Calculated properties

Au4Al7Ga in P-43m
functional: SevenNet-l3i5 (machine-learned potential)
average volume per atom: 19 Å³ per atom

PtSnS<sub>3</sub>Se in Pm, Ga<sub>Sn</sub>, sublattice concentration 1/4
functional: PBE+D3(BJ)
substitutional energy: 0.2 eV

NbOI2 in C2, sheet, 1 layer
functional: PBE+D3(BJ)
average nearest-neighbor distance: 2.347 Å
out-of-plane distance between the outermost atoms: 4.600 Å
cell length a: 3.887 Å
b lattice parameter: 7.490 Å

Sb2SSeTe, sheet
functional: DFT (PBEsol)
remark: doubtful
VBM depth below vacuum: 5.8 eV

Cd2Mn3Te5 in R3m, (11-20) surface, 4.5 Å film
functional: DFT (PBE)
remark: not the ground state
largest on-site spin moment: 4.583 Bohr magnetons

GaIn<sub>3</sub>As<sub>2</sub>Sb<sub>2</sub> in R3m, As<sub>In</sub><sup>0</sup> (next to 3 As and 1 Sb), 32-atom simulation cell, with respect to the elemental phases
functional: AM05
remark: doubtful: it includes the strain energy of another functional's geometry
defect formation enthalpy ΔH<sub>f</sub>: 1.5 eV

In<sub>8</sub>Mg<sub>4</sub>SbAs<sub>3</sub> in Cm
functional: DFT (PBEsol)
average distance from Sb to its 7 nearest neighbors: 3.004 Å
average distance from As to its 7 nearest neighbors: 2.848 Å

Al<sub>4</sub>PAs<sub>2</sub>Sb in R3m
functional: DFT (PBEsol)
polycrystalline shear wave velocity: 3.218 km s⁻¹
θ<sub>D</sub> from elastic constants: 370.9 K

AlGaO<sub>3</sub> in R3c, (11-20) face, t<sub>film</sub> = 7.3 Å
functional: DFT (PBEsol)
average nearest-neighbor distance: 1.845 Å
extent of the slab's atomic coordinates along the surface normal: 6.841 Å
shortest interatomic distance: 1.759 Å

MoHfN<sub>2</sub> in P-6m2, (11-20) face, t<sub>film</sub> = 3.6 Å
functional: r2SCAN meta-GGA
remark: doubtful: it includes the strain energy of another functional's geometry
surface energy σ: 1.6 J m-2

In<sub>2</sub>NCl in Pmn2<sub>1</sub>
functional: PBE+D3(BJ)
average electron effective mass: 0.33 m₀

GaAlAsSb in P3m1
functional: PBEsol0
calculated band gap E<sub>g</sub>: 1.6 eV

SnZrS<sub>4</sub> in P2/m, 2D sheet, thickness of 4 layers
functional: PBE+D3(BJ)
EA: 6.4 eV

WCoBa<sub>2</sub>O<sub>6</sub> in Fm-3m, Co<sub>i</sub><sup>0</sup>, 30-site supercell
functional: DFT-LDA
total spin moment m<sub>s</sub> of the cell: 8.01 Bohr magnetons
largest on-site spin moment: 2.410 Bohr magnetons

ordered Sn<sub>0.25</sub>Si<sub>0.75</sub> in R-3m, Al<sub>Sn</sub>, sublattice concentration 1/8
functional: DFT-LDA
remark: doubtful: it includes the strain energy of another functional's geometry
substitutional energy: -0.1 eV

BiLa<sub>4</sub>Sb in I4mm
functional: r2SCAN meta-GGA
remark: doubtful: it includes the strain energy of another functional's geometry
formation energy: -1.0 eV per atom

In2AlP3 in P-3m1, (10-10) surface, 9.9 Å film
functional: DFT (PBE)
average nearest-neighbor distance: 2.523 Å
extent of the slab's atomic coordinates along the surface normal: 9.554 Å
shortest interatomic distance: 2.333 Å

ordered Al<sub>0.5</sub>Ga<sub>0.5</sub>N in R-3m, V<sub>Ga</sub><sup>0</sup>, 28-site supercell
functional: r2SCAN+rVV10
remark: doubtful: the moment doesn't fit the electron count, so bands are partly filled on this k-mesh
total spin moment m<sub>s</sub> of the cell: 0.577 Bohr magnetons
largest on-site spin moment: 0.039 Bohr magnetons

rutile GeO<sub>2</sub> in P4<sub>2</sub>/mnm, (100) face, t<sub>film</sub> = 11.2 Å
functional: PBEsol+D3(BJ)
calculated band gap E<sub>g</sub>: 1.7 eV
experimental value: bulk GeO2 (rutile, P42/mnm): band gap 4.6 eV

NaAlSi in P4/nmm, neutral H interstitial, 24-atom cell
functional: WC
remark: doubtful: the average over energy may be far from the value at the Fermi level itself, and can even change the other way
N(E) within ~0.4 eV of E<sub>F</sub>: 0.171 states/eV per atom

Mo<sub>3</sub>Nb<sub>2</sub> in C2/m, (100) face, t<sub>film</sub> = 19.4 Å
functional: DFT (PBEsol)
electron work function: 4.1 eV

B<sub>2</sub>CSe in R3m, P<sub>Se</sub>, sublattice concentration 1/7
functional: HSE06 hybrid DFT
remark: doubtful
total spin moment m<sub>s</sub> of the cell: 0.000 Bohr magnetons
largest on-site spin moment: 0.000 Bohr magnetons

Ni<sub>3</sub>FeO<sub>4</sub> in Pm-3m
functional: revTPSS
remark: not the ground state; doubtful: it includes the strain energy of another functional's geometry
energy of mixing ΔE<sub>mix</sub> (reference states: FeO and NiO, both in space group Fm-3m): 20.62 meV/atom

ordered Ga<sub>0.8</sub>Al<sub>0.2</sub>Sb in Cm
functional: PET-OMAD-S (machine-learned potential)
average volume per atom: 29 Å³ per atom

PtNi in R-3m, (11-20) face, t<sub>film</sub> = 5.4 Å
functional: revPBE
electron work function: 4.5 eV

Al<sub>2</sub>InSb<sub>3</sub> in P3m1, (11-20) face, t<sub>film</sub> = 8.9 Å
functional: HSE06@PBE
EA: 3.7 eV

monoclinic NiO3P in C2/m, freestanding sheet, 2 layers
functional: HSEsol
remark: not the ground state
largest on-site spin moment: 1.715 Bohr magnetons

RuMnP<sub>2</sub> in Pmn2<sub>1</sub>, (100) face, t<sub>film</sub> = 7.4 Å
functional: DFT (PBEsol)
remark: doubtful
average nearest-neighbor distance: 2.240 Å
extent of the slab's atomic coordinates along the surface normal: 6.041 Å
shortest interatomic distance: 2.134 Å

Zn<sub>4</sub>SSe<sub>2</sub>Te in P3m1, (11-20) face, t<sub>film</sub> = 6.0 Å
functional: DFT-LDA
remark: doubtful: it includes the strain energy of another functional's geometry
surface energy σ: 0.5 J m-2

MgCd3S2Se2 in Cm, (010) surface, 8.4 Å film
functional: HSE06@PBE
EA: 3.9 eV

diamond cubic Si, Sn<sub>Si</sub>, sublattice concentration 1/54
functional: MACE-MPA-0 (machine-learned potential)
substitutional energy: 0.6 eV

stishovite (SiO2) in P42/mnm, (100) surface, 10.5 Å film
functional: DFT (PBE)
VBM depth below vacuum: 8.6 eV
experimental value: SiO2 (amorphous): ionisation energy 9.4 eV